Calculated properties

tetragonal La<sub>2</sub>Ir<sub>4</sub>AuAs<sub>3</sub> (P-4m2); r2SCAN meta-GGA; C<sub>abs</sub>/V of a small sphere in water (400–700 nm): 12 μm²/μm³; C<sub>abs</sub>/V of a small sphere in water (700–1350 nm): 4.8 μm²/μm³